{"formula": "(101) face of alpha-cristobalite (SiO2) bearing 4.9 silicon-bonded CH3 groups per square nanometer", "case": "N atom (in N2O; bonded to N, and to C of the surface) of reacted N2O (turned into CH3N2O (with CH3 from the slab, on Si)), coverage 0.61 × 10¹⁴ cm⁻²", "xc": "PBEsol ΔSCF on r²SCAN+rVV10 geometries", "remark": "not checked against measurements; other products may be lower; less sure, as electrons probably drifted into a level that the hole pulls down", "N 1s binding energy shift relative to N bonded to N in gas-phase N2O [eV]": -2.81}